Computed values

Ba2HfO4 (I4/mmm), carriers: electrons, per-atom: 0.1 | r²SCAN | SC transition temperature (r2SCAN, electron-doped, 0.1 e⁻/atom) 5.0 K | T_c (anisotropic, r2SCAN, 0.1 e⁻/atom doping) 7.1 K | r2SCAN electron-phonon coupling constant λ at a doping of 0.1 electrons per atom 0.76 | logarithmic moment ω_log of the r2SCAN Eliashberg spectral function at a doping level of 0.1 e⁻/atom 11.0 meV